* BaLaPt8B2 (P6/mmm): DFT (r2SCAN) Ba 5p orbital occupancy per atom 5.9, centre of gravity of the occupied Ba 5p states with respect to the Fermi energy -13.06 eV, La 5d orbital occupancy per atom 1.9, centre of gravity of the occupied La 5d states with respect to the Fermi energy -3.03 eV, La 4f orbital occupancy per atom 0.2, centre of gravity of the occupied La 4f states with respect to the Fermi energy -1.95 eV
* monoclinic K₅SnBi₃ (P2₁/c): r²SCAN+rVV10 K 3p orbital occupancy per atom 6.0, centre of gravity of the occupied K 3p states with respect to the top of the valence band -14.91 eV, Sn 5s orbital occupancy per atom 1.4, centre of gravity of the occupied Sn 5s states with respect to the top of the valence band -7.16 eV, Sn 5p orbital occupancy per atom 2.5, Bi 6s orbital occupancy per atom 1.8
* orthorhombic LiSr₂Ge₃ (Pnnm): DFT (r2SCAN) Ge 4s orbital occupancy per atom 1.5, centre of gravity of the occupied Ge 4s states with respect to the Fermi energy -8.25 eV, Ge 4p orbital occupancy per atom 3.4, centre of gravity of the occupied Ge 4p states with respect to the Fermi energy -2.18 eV
* tetragonal K₂AgAuH₆ (I4/mmm): DFT (r2SCAN) K 3p orbital occupancy per atom 6.0, centre of gravity of the occupied K 3p states with respect to the top of the valence band -14.06 eV, Ag 4d orbital occupancy per atom 9.8, centre of gravity of the occupied Ag 4d states with respect to the top of the valence band -3.96 eV, Au 5d orbital occupancy per atom 9.5, centre of gravity of the occupied Au 5d states with respect to the top of the valence band -5.02 eV
* orthorhombic MgTa₃Ru₄ (Pmmm): DFT (r2SCAN) Ta 5d orbital occupancy per atom 3.8, centre of gravity of the occupied Ta 5d states with respect to the Fermi energy -3.82 eV, Ru 4d orbital occupancy per atom 7.4, centre of gravity of the occupied Ru 4d states with respect to the Fermi energy -3.47 eV
* Rb3CoRh2S6 (C2/m): DFT (r2SCAN) Rb 4p orbital occupancy per atom 6.0, centre of gravity of the occupied Rb 4p states with respect to the top of the valence band -11.78 eV, Co 3d orbital occupancy per atom 7.6, centre of gravity of the occupied Co 3d states with respect to the top of the valence band -1.40 eV, Rh 4d orbital occupancy per atom 7.9, centre of gravity of the occupied Rh 4d states with respect to the top of the valence band -2.32 eV
* AmO2(H2AsO4)2·H2O (C2/c): r²SCAN+rVV10 Am 6d orbital occupancy per atom 1.5, centre of gravity of the occupied Am 6d states with respect to the top of the valence band -3.35 eV, Am 5f orbital occupancy per atom 5.9, centre of gravity of the occupied Am 5f states with respect to the top of the valence band -1.39 eV, H 1s orbital occupancy per atom 0.3, centre of gravity of the occupied H 1s states with respect to the top of the valence band -6.36 eV
* orthorhombic La₃Pd₂Ga₂ (Pbcm): DFT (r2SCAN) La 5d orbital occupancy per atom 2.1, centre of gravity of the occupied La 5d states with respect to the Fermi energy -1.94 eV, La 4f orbital occupancy per atom 0.2, centre of gravity of the occupied La 4f states with respect to the Fermi energy -1.55 eV, Pd 4d orbital occupancy per atom 9.2, centre of gravity of the occupied Pd 4d states with respect to the Fermi energy -3.43 eV
* orthorhombic MnTa₂O₆ (Pbcn): r²SCAN+U Mn 3d orbital occupancy per atom 5.1, centre of gravity of the occupied Mn 3d states with respect to the top of the valence band -2.06 eV, Ta 5d orbital occupancy per atom 2.3, centre of gravity of the occupied Ta 5d states with respect to the top of the valence band -4.90 eV, O 2p orbital occupancy per atom 4.9, centre of gravity of the occupied O 2p states with respect to the top of the valence band -3.73 eV
* orthorhombic V₅Cu (Cmmm): DFT (r2SCAN) V 3d orbital occupancy per atom 4.0, centre of gravity of the occupied V 3d states with respect to the Fermi energy -1.56 eV, Cu 3d orbital occupancy per atom 9.6, centre of gravity of the occupied Cu 3d states with respect to the Fermi energy -3.61 eV
* orthorhombic Nb₄PtC₂ (Cmcm): DFT (r2SCAN) Nb 4d orbital occupancy per atom 4.0, centre of gravity of the occupied Nb 4d states with respect to the Fermi energy -3.19 eV, Pt 5d orbital occupancy per atom 8.8, centre of gravity of the occupied Pt 5d states with respect to the Fermi energy -4.21 eV, C 2p orbital occupancy per atom 3.2, centre of gravity of the occupied C 2p states with respect to the Fermi energy -4.28 eV
* La2Ni3IrGe4 (P4mm): DFT (r2SCAN) La 5d orbital occupancy per atom 2.2, centre of gravity of the occupied La 5d states with respect to the Fermi energy -2.86 eV, La 4f orbital occupancy per atom 0.2, centre of gravity of the occupied La 4f states with respect to the Fermi energy -1.91 eV, Ni 3d orbital occupancy per atom 8.9, centre of gravity of the occupied Ni 3d states with respect to the Fermi energy -1.94 eV
* monoclinic Fe₂Co₃Ni₄ (C2/m): DFT (r2SCAN) Fe 3d orbital occupancy per atom 6.7, centre of gravity of the occupied Fe 3d states with respect to the Fermi energy -3.28 eV, Co 3d orbital occupancy per atom 7.8, centre of gravity of the occupied Co 3d states with respect to the Fermi energy -2.74 eV, Ni 3d orbital occupancy per atom 8.8, centre of gravity of the occupied Ni 3d states with respect to the Fermi energy -2.34 eV
* Rh2ZnGe (Fm-3m): DFT (r2SCAN) Ge 4p orbital occupancy per atom 2.9, centre of gravity of the occupied Ge 4p states with respect to the Fermi energy -5.23 eV
* monoclinic Y₆AgS₅ (C2/m): DFT (r2SCAN) Ag 4d orbital occupancy per atom 9.7, centre of gravity of the occupied Ag 4d states with respect to the Fermi energy -5.83 eV, Y 4d orbital occupancy per atom 2.2, S 3p orbital occupancy per atom 4.6, centre of gravity of the occupied S 3p states with respect to the Fermi energy -5.31 eV
* monoclinic C₆H₁₄N₄O₈S₂ (Cc): r²SCAN+rVV10 C 2p orbital occupancy per atom 2.7, centre of gravity of the occupied C 2p states with respect to the top of the valence band -5.48 eV, H 1s orbital occupancy per atom 0.5, centre of gravity of the occupied H 1s states with respect to the top of the valence band -7.96 eV, O 2p orbital occupancy per atom 4.9, centre of gravity of the occupied O 2p states with respect to the top of the valence band -3.79 eV
* Rb2LiBiF6 (Fm-3m): DFT (r2SCAN) Rb 4p orbital occupancy per atom 6.0, centre of gravity of the occupied Rb 4p states with respect to the top of the valence band -8.67 eV, Bi 6s orbital occupancy per atom 1.8, centre of gravity of the occupied Bi 6s states with respect to the top of the valence band -7.28 eV, Bi 6p orbital occupancy per atom 1.0, centre of gravity of the occupied Bi 6p states with respect to the top of the valence band -4.14 eV
* monoclinic CaLa₈Co₂ (C2/m): DFT (r2SCAN) La 5d orbital occupancy per atom 2.4, centre of gravity of the occupied La 5d states with respect to the Fermi energy -1.20 eV, La 4f orbital occupancy per atom 0.1, centre of gravity of the occupied La 4f states with respect to the Fermi energy -1.17 eV, Co 3d orbital occupancy per atom 7.9, centre of gravity of the occupied Co 3d states with respect to the Fermi energy -1.72 eV
* AgGaP2S6 (Pbca): r²SCAN+rVV10 S 3p orbital occupancy per atom 4.5, centre of gravity of the occupied S 3p states with respect to the top of the valence band -2.90 eV
* monoclinic CsBiCuTe₃ (P2₁/m): r²SCAN+rVV10 Cs 5p orbital occupancy per atom 6.0, centre of gravity of the occupied Cs 5p states with respect to the Fermi energy -8.67 eV, Bi 6s orbital occupancy per atom 1.9, centre of gravity of the occupied Bi 6s states with respect to the Fermi energy -10.48 eV, Bi 6p orbital occupancy per atom 2.5, Cu 3d orbital occupancy per atom 9.7
* monoclinic Y₄RuRh (C2/c): DFT (r2SCAN) Y 4d orbital occupancy per atom 1.9, centre of gravity of the occupied Y 4d states with respect to the Fermi energy -1.95 eV, Ru 4d orbital occupancy per atom 7.5, centre of gravity of the occupied Ru 4d states with respect to the Fermi energy -2.14 eV, Rh 4d orbital occupancy per atom 8.4, centre of gravity of the occupied Rh 4d states with respect to the Fermi energy -2.59 eV
* monoclinic C₈H₂₀AuClN₄O₂ (C2/c): r²SCAN+rVV10 N 2p orbital occupancy per atom 3.6, centre of gravity of the occupied N 2p states with respect to the top of the valence band -5.11 eV, H 1s orbital occupancy per atom 0.6, centre of gravity of the occupied H 1s states with respect to the top of the valence band -5.36 eV, Au 5d orbital occupancy per atom 9.5, centre of gravity of the occupied Au 5d states with respect to the top of the valence band -1.83 eV
* triclinic GaPO₂S₂ (P1): DFT (r2SCAN) O 2p orbital occupancy per atom 4.9, centre of gravity of the occupied O 2p states with respect to the top of the valence band -4.33 eV, S 3p orbital occupancy per atom 4.4, centre of gravity of the occupied S 3p states with respect to the top of the valence band -2.17 eV
* cubic Ti₆Pd₇Al₁₆ (Fm3̄m): DFT (r2SCAN) Ti 3d orbital occupancy per atom 2.9, centre of gravity of the occupied Ti 3d states with respect to the Fermi energy -1.43 eV, Pd 4d orbital occupancy per atom 9.3, centre of gravity of the occupied Pd 4d states with respect to the Fermi energy -4.79 eV, Al 3p orbital occupancy per atom 2.3, centre of gravity of the occupied Al 3p states with respect to the Fermi energy -3.94 eV